First-principles data

At the ωB97M-V/C-PCM//B3LYP-D4 with no outer waters level, the reaction of [Zn(H₂O)₆]²⁺ with C₂H₃O₃⁻ in water to give [Zn(C₂H₃O₃)(H₂O)₄]⁺ and 2 H₂O (ligand, in any protonation state: glycolate) (remark: the same calculation in ωB97M-V/SMD missed its lab check) shows a log10 of the binding constant at 25 °C of 7.7.
At the ωB97M-V/SMD//B3LYP-D4 with 12 explicit outer waters level, the aqueous equilibrium [Ce(H2O)9]⁴⁺ + F⁻ ⇌ [CeF(H2O)7]³⁺ + 2 H2O (remark: this method missed its lab check; the method's mean absolute error on like measurements is 1.8 log units) shows a log10 of the binding constant at 25 °C of 6.3 and a standard Gibbs energy of reaction at 25 °C of -35.8 kJ/mol.
At the PBE0-D3(BJ)/SMD//B3LYP-D4 with no outer waters level, the aqueous equilibrium [LaCl(H2O)7]²⁺ + Cl⁻ ⇌ [LaCl2(H2O)7]⁺ (remark: the same calculation in ωB97M-V/SMD missed its lab check; the method's mean absolute error on like measurements is 8.8 log units) shows a log10 of the binding constant at 25 °C of 4.2.
At the PBE0-D3(BJ)/SMD//B3LYP-D4 with no outer waters level, [In(H₂O)₆]³⁺(aq) + H₂P₂O₇²⁻(aq) ⇌ [In(H₂P₂O₇)(H₂O)₅]⁺(aq) + H₂O (ligand, in any protonation state: pyrophosphate) (remark: the same calculation in ωB97M-V/SMD missed its lab check; the method's mean absolute error on like measurements is 8.8 log units) shows a log10 of the binding constant at 25 °C of 19.1.
At the ωB97M-V/SMD//B3LYP-D4 with no outer waters level, the reaction of [Ni(H₂O)₆]²⁺ with C₆H₅N₃ in water to give [Ni(C₆H₅N₃)(H₂O)₅]²⁺ and H₂O (ligand, in any protonation state: benzotriazole) (remark: this method missed its lab check; the method's mean absolute error on like measurements is 8.1 log units) shows a log10 of the binding constant at 25 °C of 1.9 and a standard Gibbs energy of reaction at 25 °C of -10.7 kJ/mol.
According to PBE0-D3(BJ)/SMD//B3LYP-D4 with no outer waters, the aqueous ligand exchange [Fe(H₂O)₆]³⁺ + C₂H₂O₂S²⁻ → [Fe(C₂H₂O₂S)(H₂O)₄]⁺ + 2 H₂O (ligand, in any protonation state: thioglycolate) (remark: the same calculation in ωB97M-V/SMD missed its lab check; the method's mean absolute error on like measurements is 8.8 log units; a ligand is largely a radical, so the oxidation state is only formal) has a log10 of the binding constant at 25 °C of 44.1.
According to PBE0-D3(BJ)/SMD//B3LYP-D4 with 12 explicit outer waters, the aqueous equilibrium [Cu(NO3)(H2O)3] + NO3⁻ ⇌ [Cu(NO3)2(H2O)2]⁻ + H2O (ligand, in any protonation state: nitrate) (remark: the same calculation in ωB97M-V/SMD missed its lab check; the method's mean absolute error on like measurements is 2.2 log units) has a log10 of the binding constant at 25 °C of 0.6.
According to ωB97M-V/SMD//B3LYP-D4 with 12 explicit outer waters plus a DLPNO-CCSD(T) correction found without them, the reaction of [Zn(H₂O)₆]²⁺ with C₂H₃N in water to give [Zn(C₂H₃N)(H₂O)₅]²⁺ and H₂O (ligand, in any protonation state: acetonitrile) (remark: the same calculation in ωB97M-V/SMD missed its lab check; the method's mean absolute error on like measurements is 2.3 log units) has a log10 of the binding constant at 25 °C of 0.7.